Computed values

compound, symmetry, case, functional, D(E) averaged from about 0.4 eV below to about 0.4 eV above EF [states/eV per atom]
1T-HfTe2, P-3m1, -, PBE+D3(BJ), 0.292
BAlAsSb, Pmm2, "V_B×, 32-atom simulation cell", DFT (PBEsol), 0.204